Computed values

1. Cu (space group Fm-3m), Mn-Ru pair (Mn on Cu's site and Ru on Cu's site), 108-site supercell: PBEsol on rescaled r2SCAN geometries (remark: the same calculation in r2SCAN missed its lab check on indium's pairs in Cu and Ag) binding energy (of the most stable configuration found, positive if they attract) 0.281 eV